Simulation summary

compound	space group	theory	electron effective mass m* [m0]
AsK2NbO6	Fm-3m	PBEsol	0.35
FH2RbSr	P4/mmm	PBEsol	0.47